Computed values

Task: estimate the transition-state theory on r2SCAN+rVV10 result for the reaction [C6H5N]H* + Mo(NMe2)4 → [C6H5N]Mo(NMe2)3* + HNMe2 (Mo(NMe2)4 = tetrakis(dimethylamido)molybdenum) at a full inhibitor layer of aniline (bound by aniline + OH* → C6H6N* + H2O; 4.5 per nm²) on amorphous Al2O3 with 7.2 OH per nm² (1.11 nm² cell, gas at 10 Pa) (remark: not checked against measurements; from a constrained structure, not a true saddle; one patch of a glass that a learned potential made; the slab has a lower form; with estimated vibrations).
Answer: Arrhenius activation energy of the reaction from the adsorbed state at 250 °C 5.89 eV, log₁₀ of the Arrhenius prefactor for the surface reaction starting from the adsorbed state, in s⁻¹, at 250 °C 9.4, log10 of the rate constant from the adsorbed state in s⁻¹ at 250 °C -47.4 and log10 γ (γ = reaction probability per collision) at 250 °C -60.7

Task: estimate the r2SCAN ΔSCF on r2SCAN+rVV10 geometries result for a Cl atom (in Cl2Sn; bonded to Sn, and to 2 Ni of the surface) of reacted SnCl4 (split into Cl2Sn (on Ni and Si) and 2 × Cl (on Si)) on pristine (010) facet of Pnma NiSi (smallest lattice constant b) (surface coverage 0.89 nm⁻²) (remark: not checked against measurements; the thin slab distorts; the surface is metastable, as it has a lower form; other products may be lower).
Answer: chemical shift of the chlorine 2p3/2 binding energy relative to chlorine bonded to tin in SnCl4 vapour, corrected by adding the work function of the adsorbate-free surface -3.35 eV, initial-state component of the Cl 2p3/2 binding energy shift with respect to Cl bound to Sn in gaseous SnCl4, vacuum-referenced by adding the adsorbate-free surface's work function -0.62 eV and screening term in ΔEB(Cl 2p3/2) relative to Sn-bound Cl in SnCl4(g), with the adsorbate-free work function φ added to the Fermi-referenced EB -2.73 eV

Q: What does r2SCAN + T-matrix and Boltzmann transport give for a P interstitial defect in zinc blende boron monoarsenide (1E20 defects/cc, defect charge -1, free-carrier scattering off) (remark: this method missed its lab check on dopants that give free carriers)?
A: The lattice thermal conductivity at 300 K with defect scattering from force-constant changes only (defect mass neglected) is 133 W/(m K).

Task: estimate the ωB97M-V//r2SCAN+rVV10 result for Mo(CO)6 adsorbate on a bare α-MoO3(010) slab (undissociated, 0.77 molecules/nm²) (remark: not checked against measurements).
Answer: adsorption energy (negative if bound) -0.48 eV

Task: estimate the HSE06 + transition-state theory with r2SCAN prefactors result for interstitial molecular H2 in amorphous indium zinc oxide (In:Zn = 2:1) (mean across sites adjacent to voids) (remark: a learned potential made the glass; not checked against measurements; only 4 of 8 sites gave a value).
Answer: lg of the lowest-barrier H2 hop rate in s⁻¹ at 100 °C and charge 0 0.3, lg of the lowest-barrier H2 hop rate in s⁻¹ at 250 °C and charge 0 3.7 and lg of the lowest-barrier H2 hop rate in s⁻¹ at 400 °C and charge 0 5.6

Q: What does r2SCAN on HSE06 geometries give for the C–Co complex (C(Si)–Co(i)) in diamond cubic elemental silicon [Fd-3m] (charge 0, spin 1/2, about C2v symmetry, nucleus: Si with 4 Si at 2.35 to 2.40 Å and 1 Co at 2.50 Å, 2.5 Å from the atom with the most spin)?
A: The net spin within the atom's Voronoi cell is -0.023 electrons.

Q: What does harmonic transition-state theory on rev-vdW-DF2 give for the reaction W(CO)5* → W(CO)4* + CO* on Si-terminated tetragonal WSi2(112) (remark: this method missed its lab check on barriers)?
A: The log10(kf/s⁻¹) at 200 °C is 6.4, the log10(kf/s⁻¹) at 300 °C is 7.7, the log10(kf/s⁻¹) at 400 °C is 8.6 and the log10(k_rev/s⁻¹) at 300 °C, per site at unit coverages is 3.7.

Task: estimate the a collision-limit estimate on ωB97M-V//PBE0-D3(BJ) result for the gas-phase reaction SiCl3Br → SiCl2Br + Cl (remark: not checked against measurements).
Answer: log10(k∞,max/s⁻¹) at 200 °C -32.6, log10(k∞,max/s⁻¹) at 300 °C -23.8 and log10(k∞,max/s⁻¹) at 400 °C -17.7

Q: What does r2SCAN+rVV10 give for K single atom + V_Te(top) in free-standing 1H-MoTe2 monolayer (remark: not checked against measurements)?
A: The energy barrier for penetration through the sheet from above, measured from the landing site is 5.58 eV and the through-sheet diffusion barrier from below, starting at the landing site is 5.01 eV.

Task: estimate the DD-r2SCAN result for substitutional P on the O site in monoclinic indium gallium zinc oxide (InGaZnO4) [P2/m] (ordered-cation cell, O site, neighbours 2 Ga + 2 Zn, d_avg = 2.03 Å, M = 0 μB (q = +1), M = 1 μB (q = 0), metastable at q = +1) (remark: one charge is never the lowest (negative U); one vibration describes it poorly; such values missed their lab check).
Answer: Huang-Rhys parameter for charge state +1, from the relaxed geometry of charge state 0 40, effective mode energy in charge state +1, one-dimensional +1/0 configuration coordinate 34 meV, effective mode energy in charge state 0, one-dimensional +1/0 configuration coordinate 22 meV and emission FWHM at 0 K for hole capture in charge state 0 0.34 eV

Task: estimate the r2SCAN result for a substrate-free layer, 1.77 nm thick, parallel to the (110) plane of cubic copper (Cu) [Fm-3m] (14 ML, T = 300 K, I ∥ [001]) (remark: not checked against measurements).
Answer: ballistic-limit G/W 22.1 G₀/nm, G_ballistic/A 0.969 ×10¹⁵ S/m², ballistic conductance per unit area relative to bulk 0.875 and conductivity relative to bulk at the same constant relaxation time 0.789

Q: What does HSE06 on r2SCAN geometries give for an In atom (bonded to 6 O; 2.44 Å from the defect) at interstitial H (charge -1; as a hydroxyl; nearest metals In at 2.4 Å, In at 2.5 Å, Ga at 2.9 Å, Ga at 2.9 Å and In at 3.1 Å) in amorphous mixed oxide of indium, gallium and zinc in the atomic proportions 4:2:3 (remark: such values missed their lab check, which had only other elements; a learned potential made the glass; it may ionize in a larger cell; metals trap two of the electrons, and in HSE06 such forms are almost never as stable as charge +1; includes a lasting rearrangement of the glass)?
A: The QCC C_Q for In-115 is 272 MHz.